DFT-r2SCAN predicts that cubic Ra2CmOsO6 (Fm-3m, no. 225) has a net magnetic moment of 4 μB per formula unit and a μ0M of 0.30 T.